Within N12, the (110) surface of YbIr [Pm-3m] (13.9 Å film) is found to have a surface energy of 1.36 J m⁻².
The (100) surface of Ti2VO6 [Pnnm] (4.7 Å film) was studied in PBEsol, where its magnetic moment per atom equals 0.11 Bohr magnetons per atom.
Within r²SCAN, the Nb_Hf defect in Hf2Ge [I4/mcm, No. 140] (substitution level 1/16) is found to have a lattice parameter a of 6.562 Å, a unit-cell edge length c of 5.275 Å, an average of the 15 shortest interatomic distances from the doping site of 3.175 Å and a relative variation of the volume per atom of -0.837 %.
the (1 0 0) ordered CuIn0.5Ga0.5SeTe surface [C2, No. 5] (thickness t = 8.8 Å) was studied in PBEsol+D3 (remark: doubtful: it includes the strain energy of another functional's geometry), where its surface energy equals 0.85 J m⁻².